DFT results

bare Rh(111), surface Rh atom (bonded to 9 Rh, and to Br of the adsorbate; level with the adsorbate-free surface's top heavy atom; one of 6 alike) beside reacted Br2 (split into 2 × Br (on Rh)), coverage 1.01 per nm² by r2SCAN ΔSCF on r2SCAN+rVV10 geometries (remark: other products may be lower) => Rh 3d5/2 core-level binding energy (CLBE, Fermi-level reference, aligned to one measured peak) 306.88 eV, Rh 3d5/2 BE shift from the substrate signal -0.34 eV, initial-state component of the Rh 3d5/2 binding energy shift with respect to the substrate line -0.40 eV, final-state (screening) contribution to the Rh 3d5/2 binding energy shift from the substrate line 0.06 eV